Simulation summary

## monoclinic Hf3NbSe8 (No. 12)
DFT-LDA results
remark: doubtful
density of states within about 0.4 eV of the Fermi level: 0.321 states/eV per atom

## tetragonal Ba2ZrNbO6 (No. 123)
DFT (PBE) results
density of states within about 0.2 eV of the Fermi level: 0.234 states/eV per atom